Simulation summary

DD-RSH-CAM run on orthorhombic Sb2Se3 (space group Pnma), Ru on Sb's site, on the 4c site with 5 Se neighbours at a mean 2.84 Å (remark: this charge state isn't settled) finished: nearest-neighbor Ru-Se distance (charge state +2) = 2.29 Å, distance of the Ru atom from the lattice site, charge +2 = 0.48 Å, nearest-neighbor Ru-Se distance (charge state +1) = 2.34 Å, distance of the Ru atom from the lattice site, charge +1 = 0.35 Å, nearest-neighbor Ru-Se distance (charge state 0) = 2.39 Å, distance of the Ru atom from the lattice site, charge 0 = 0.27 Å